Computed values

At the DFT-PBE level, sulvanite TaCu<sub>3</sub>Te<sub>4</sub> shows an atomic volume of 27 A^3/atom. According to DFT-PBEsol, TiCu<sub>3</sub>S<sub>4</sub> (space group #215) has an atomic volume of 19 A^3/atom.